Computed values

formula  symmetry  system  theory  remark  result
amorphous mixed oxide of indium, gallium and zinc in the atomic proportions 1:4:1  -  Ga atom (with a share of the trapped electrons; neighbours O at 1.90, 1.91 and 1.98 Å; nearest metal Ga at 2.67 Å; 1.31 Å from the defect) at an O vacancy (charge 0; the missing O was bonded to 1 In and 2 Ga; nearest metals Ga at 1.3 Å, Ga at 1.7 Å, In at 2.5 Å, Ga at 3.1 Å and Ga at 3.4 Å)  r2SCAN  such values missed their lab check; a learned potential made the glass; the sign means little, as η is near 1  C_Q(⁷¹Ga) 27.3 MHz; ηQ 0.85
amorphous mixed oxide of indium, gallium and zinc in the atomic proportions 2:2:1  -  In atom (bonded to 4 O at 2.02 to 2.12 Å), defect-free, quenched sample 4  r2SCAN  such values missed their lab check, which had only other elements; a learned potential made the glass  ¹¹⁵In C_Q 241 MHz; ηQ 0.77
SiO2 (amorphous, dried, strained exposed Si, 1.4 free OH/nm²)  -  reaction Ge2H6 → Ge2H5* + H* (with the H going to the surface's O, opening one of the surface's Si-O bonds), 1.45 nm² cell  ωB97M-V//r2SCAN+rVV10  not checked against measurements; one patch of a glass that a learned potential made; the slab has a lower form  E(adsorbed products) − E(separated reactants) -1.28 eV
silyl-transfer reaction Al(CH3)2Cl + SiH4 → Al(SiH3)(CH3)2 + HCl in the gas phase  -  -  transition-state theory with Eckart tunneling on PW6B95-D3(BJ)//ωB97X-D3(BJ)  not checked against measurements  log₁₀ of the rate coefficient in cm³ molecule⁻¹ s⁻¹ at 100 °C in the high-pressure limit -35.7; log₁₀ of the rate coefficient in cm³ molecule⁻¹ s⁻¹ at 200 °C in the high-pressure limit -30.8; log₁₀ of the rate coefficient in cm³ molecule⁻¹ s⁻¹ at 300 °C in the high-pressure limit -27.6; log₁₀ of the rate coefficient in cm³ molecule⁻¹ s⁻¹ at 400 °C in the high-pressure limit -25.3
monoclinic hafnia  -  F–C defect pair (F_O–C_O), in its lowest form at each charge  DD-r2SCAN  the pair may not be bound; not checked against measurements  transition level (4+/2+) above Ev 2.96 eV; pressure coefficient of the energy separation from the VBM up to the (+4/+2) level 10 meV/GPa; pressure coefficient of EC − ε(+4/+2) -2 meV/GPa
tungsten disilicide (WSi2)  I4/mmm  C11b structure, in uniaxial strain normal to (100), lateral lattice held  r2SCAN  -  volumetric strain at a tensile strain of 1.2% 1.2 %; volumetric strain at a tensile strain of 3% 3.0 %; volumetric strain at a tensile strain of 6% 6.0 %; volumetric strain at a tensile strain of 9% 9.0 %; volumetric strain at a tensile strain of 12% 12.0 %; volumetric strain at a tensile strain of 15% 15.0 %
amorphous mixed oxide of indium, gallium and zinc in the atomic proportions 5:1:3  -  Zn atom (neighbours O at 1.83, 1.84 and 2.04 Å; nearest metal In at 2.90 Å; 2.4 Å from the defect) at an O vacancy (charge +2; the missing O was bonded to 1 Ga and 2 Zn; nearest metals Zn at 2.4 Å, Zn at 2.5 Å, Ga at 2.7 Å, In at 2.9 Å and Ga at 3.4 Å)  LAK on r2SCAN geometries  such values missed their lab check; a learned potential made the glass; the sign means little, as η is near 1  C_Q(⁶⁷Zn) 46.3 MHz; ηQ 0.98
gaseous BH2(vinyl)⁺  -  doublet, cation of: vinylborane  ωB97X-D3(BJ)  -  zero-point energy 1.622 eV; harmonic frequency of the softest vibrational mode 272 cm⁻¹; highest normal-mode frequency (harmonic) 3240 cm⁻¹
gas-phase reaction Zn(NEt2)2 + NH3 → Zn(NH2)(NEt2) + HNEt2  -  -  ωB97M-V//PBE0-D3(BJ)  not checked against measurements; the barrier from the reactants' complex may be much higher  enthalpy of activation at 298 K (one step, relative to separated reactants) 9.2 kJ mol⁻¹; single-step Gibbs energy of the transition state relative to separated reactants at 298 K and 1 bar 56 kJ mol⁻¹; single-step Gibbs energy of the transition state relative to separated reactants at 500 K and 1 bar 88 kJ mol⁻¹; single-step Gibbs energy of the transition state relative to separated reactants at 700 K and 1 bar 118 kJ mol⁻¹
pristine Pt(111)  -  one impact of a neutral 6.8 eV Xe atom, incident at 45° from the normal, on a line that passes 1.08 Å from Pt at the top and 1.87 Å from Pt at the top, slab at 0 K  r2SCAN molecular dynamics  one trajectory, not a mean  peak depth of the impinging Xe relative to the slab's highest atom (negative on the vacuum side) -1.79 Å; closest approach d_min of the incident particle to any Pt atom 2.23 Å; maximum recoil energy of any Pt target atom 1.18 eV
dissociative ionization of gaseous Pd(CO)2 by electron impact to give Pd(CO) + CO⁺ + 2 e⁻  -  -  ωB97M-V//ωB97X-D3(BJ)  not checked against measurements  thermodynamic threshold (T = 0 K) 15.47 eV
the gas-phase dissociative electron attachment e⁻ + AlCl2(NEtMe) → AlCl2 + NEtMe⁻  -  -  CCSD(T)//ωB97X-D3(BJ)  not checked against measurements  thermodynamic threshold (T = 0 K) 3.43 eV
cleavage of iodine from surface-bound SiI3OH, with SiI2OH and I both staying adsorbed, on Mo3Si(110) terminated by silicon  -  -  rev-vdW-DF2  this method missed its lab check; the barrier may be too low, as DFT didn't follow the whole path  barrier height from the adsorbed reactant to the transition state 0.39 eV; apparent activation barrier, referenced to the gas-phase reactant -1.96 eV
H/Ge(110) surface, H-covered everywhere but the reaction site  -  reaction SiH3CH3(g) → SiH2CH3* + H* (dissociative adsorption) at two bonded surface atoms (bare Ge and bare Ge), 1.36 nm² cell  transition-state theory on rev-vdW-DF2//r2SCAN+rVV10  r2SCAN+rVV10 missed its lab check on barriers  log10(rate/s⁻¹) per free site from the gas at 1 Torr, 300 °C -3.1; log10(rate/s⁻¹) per free site from the gas at 1 Torr, 400 °C -2.4; log10(rate/s⁻¹) per free site from the gas at 1 Torr, 500 °C -1.8; log10 of the rate constant in s⁻¹ from the adsorbed state at 300 °C 4.7; log10 of the rate constant in s⁻¹ from the adsorbed state at 400 °C 5.8; log10 of the rate constant in s⁻¹ from the adsorbed state at 500 °C 6.6
beta-silicon nitride  -  vacancy–C defect pair (V_N–C_Si), charge -2, spin 1/2, on the N site with 3 Si at a mean 1.74 Å, about C1 symmetry, nucleus: N with 2 Si at 1.62 Å, 2.71 Å from the atom with the most spin  DD-PBE0 on HSE06 geometries  -  ¹⁴N Fermi contact hyperfine constant 8.68 MHz; axial part b of the ¹⁴N hyperfine interaction (A∥ = a_iso + 2b) 0.96 MHz; quadrupolar coupling constant CQ for nitrogen-14 0.96 MHz; Voronoi atomic spin population ρ 0.023 electrons
gas-phase ion-pair formation e⁻ + GaH(NMe3) → Ga(NMe3)⁺ + H⁻ + e⁻  -  -  B2GP-PLYP-D3(BJ)//ωB97X-D3(BJ)  not checked against measurements  thermodynamic threshold (T = 0 K) 6.94 eV
amorphous Si2N2O with 1.7 NH2, 3.4 OH and 3.4 NH per nm²  -  reaction O-H* + MoO2Cl2 → O-MoO2Cl* + HCl at a full inhibitor layer of (dimethylamino)trimethylsilane (bound by SiMe3(NMe2) + H* → SiC3H9* + C2H7N; 2.5 per nm²), 1.18 nm² cell  r2SCAN+rVV10  not checked against measurements; its edge-sharing tetrahedra may be unusually reactive; one patch of a glass that a learned potential made; the slab has a lower form  transition-state level, with the zero of energy at the separated reactants 0.86 eV; activation energy Ea referenced to the adsorbed state 1.32 eV; E(adsorbed products) − E(separated reactants) 0.74 eV; ΔEr for non-interacting reactants going to non-interacting products 0.47 eV
dissociation of adsorbed MoI2 into adsorbed MoI and I on Mo/N-terminated β-Mo2N(001)  -  -  harmonic transition-state theory on RPBE//rev-vdW-DF2  -  log10 of the reverse reaction rate per site in s⁻¹ at unit coverages and 300 °C 10.8
reaction AlH(CH3)F* → AlHF* + CH3* on Al-terminated γ-TiAl(110)  -  -  harmonic transition-state theory on r2SCAN+rVV10//rev-vdW-DF2  the same calculation in rev-vdW-DF2 missed its lab check on barriers; the slab's lower magnetic state isn't used  log10 k_fwd (s⁻¹) at 200 °C 3.8; log10 k_fwd (s⁻¹) at 300 °C 5.5; log10 k_fwd (s⁻¹) at 400 °C 6.6; log10 of the reverse reaction rate per site in s⁻¹ at unit coverages and 300 °C 10.0; log10 of the fraction of gas-phase collisions with the surface that lead to reaction at 300 °C 0.0
gas-phase reaction e + C6HF5 → C6F5 + H⁺ + 2e  -  parent molecule: pentafluorobenzene  ωB97M-V//ωB97X-D3(BJ)  -  thermodynamic threshold (T = 0 K) 18.56 eV
bare (100) face of TiN  -  surface Ti atom (bonded to 5 N, and to C of the adsorbate; level with the adsorbate-free surface's top heavy atom; one of 2 alike) beside intact adsorbed hexafluorobutadiene, coverage 0.86 per nm²  RPBE ΔSCF on r2SCAN+rVV10 geometries  its lab check passed, but had no case like this; partly dissociated, with a bond stretched by over 18%; at best metastable, as a reacted form is lower  Ti 2p3/2 core-level shift with respect to the substrate line 0.13 eV
gas-phase reaction Mo(iPrCp)2H2 + NH3 → Mo(iPrCp)H2(NH2) + iPrCpH  -  -  transition-state theory on ωB97M(2)//PBE0-D3(BJ)  not checked against measurements; the saddle lies below the separated products; the functionals disagree widely; the barrier from the reactants' complex may be much higher  base-10 logarithm of the per-molecule reaction rate in s⁻¹ at 200 °C and p(co-reactant) = 100 Pa -21.7; base-10 logarithm of the per-molecule reaction rate in s⁻¹ at 300 °C and p(co-reactant) = 100 Pa -17.6; base-10 logarithm of the per-molecule reaction rate in s⁻¹ at 400 °C and p(co-reactant) = 100 Pa -14.7
the gas-phase reaction Bi(NMe2)3 → Bi(NMe2)2 + NMe2  -  -  a collision-limit estimate on PBE0-D3(BJ)  not checked against measurements  log₁₀ of the upper-bound high-pressure-limit rate coefficient in s⁻¹ at 200 °C 0.6; log₁₀ of the upper-bound high-pressure-limit rate coefficient in s⁻¹ at 300 °C 4.0; log₁₀ of the upper-bound high-pressure-limit rate coefficient in s⁻¹ at 400 °C 6.4
wurtzite gallium(III) nitride  P6_3mc  H–Al defect pair (H_i–Al_Ga), in its lowest form at each charge  DD-r2SCAN  not checked against measurements  lowest eigenvalue of the elastic dipole tensor in charge state -1, with the Fermi level at the VBM (positive for lattice expansion) -0.6 eV; elastic dipole tensor, middle principal component, q = -1, EF at VBM, positive if the defect expands the lattice 0.6 eV; maximum eigenvalue of the elastic dipole tensor Pij for q = -1 and EF = E_VBM (positive = expansive) 6.6 eV